Q: What does r²SCAN+rVV10 give for triclinic Hg₂SnBr₆ in No. 2?
A: The formation energy per atom is -0.60 eV/atom.

Task: estimate the r²SCAN+U result for triclinic CoP₄O₁₂ in No. 2.
Answer: formation energy per atom -2.03 eV/atom

Q: What does r2SCAN give for monoclinic KBS₃ in No. 14?
A: The formation energy per atom is -0.82 eV/atom.

Q: What does r²SCAN+rVV10 give for rhombohedral RbAg₂BiBr₆ in No. 146?
A: The formation energy per atom is -0.89 eV/atom.

Q: What does r2SCAN give for orthorhombic YMg₂Pt₂ in No. 36?
A: The formation energy per atom is -0.91 eV/atom.

Task: estimate the r2SCAN result for CrRu3Ir12 in P4/mmm.
Answer: formation energy per atom -0.09 eV/atom

Q: What does r²SCAN+rVV10 give for BaCaHgBi2 in Cmc21?
A: The formation energy per atom is -0.87 eV/atom.

Q: What does r2SCAN give for monoclinic Mg₄Pd₄Si₃ in No. 15?
A: The formation energy per atom is -0.62 eV/atom.

Q: What does r2SCAN give for Zr2Ni2Ge in C2/c?
A: The formation energy per atom is -0.61 eV/atom.

Q: What does r²SCAN+U give for low-temperature 2H-barium manganese trioxide?
A: The formation energy per atom is -2.54 eV/atom.

Task: estimate the r²SCAN+U result for MgFeAlO4 in Imma.
Answer: formation energy per atom -2.69 eV/atom

Task: estimate the r²SCAN+rVV10 result for triclinic C₁₁H₂₃FeN₂SSi₂ in No. 2.
Answer: formation energy per atom -0.20 eV/atom

Q: What does r2SCAN give for tetragonal Ca₂RhZn₃Ge₄ in No. 115?
A: The formation energy per atom is -0.42 eV/atom.

Task: estimate the r2SCAN result for YAu4Sb in F-43m.
Answer: formation energy per atom -0.41 eV/atom

Task: estimate the r²SCAN+rVV10 result for monoclinic C₂H₄BrN₃ in No. 14.
Answer: formation energy per atom -0.15 eV/atom

Task: estimate the r2SCAN result for tetragonal ScAsTe in No. 129.
Answer: formation energy per atom -1.08 eV/atom

Task: estimate the r2SCAN result for VPd5 in Amm2.
Answer: formation energy per atom -0.18 eV/atom

Task: estimate the r²SCAN+rVV10 result for monoclinic BiSn₃Te₆ in No. 11.
Answer: formation energy per atom -0.20 eV/atom

Q: What does r2SCAN give for cubic LiMgIrH₆ in No. 215?
A: The formation energy per atom is -0.48 eV/atom.

Task: estimate the r2SCAN result for monoclinic K₃Ca(PO₄)₂ in No. 12.
Answer: formation energy per atom -2.55 eV/atom

Task: estimate the r²SCAN+rVV10 result for rhombohedral Rb₄LaU₃Te₈ in No. 166.
Answer: formation energy per atom -1.37 eV/atom

Task: estimate the r²SCAN+U+rVV10 result for monoclinic CuPuBr₅ in No. 15.
Answer: formation energy per atom -1.23 eV/atom

Task: estimate the r²SCAN+rVV10 result for C3H6MnN4O4 in Pca21.
Answer: formation energy per atom -0.64 eV/atom

Task: estimate the r²SCAN+rVV10 result for Ba2SrMgO in P4/mmm.
Answer: formation energy per atom -1.16 eV/atom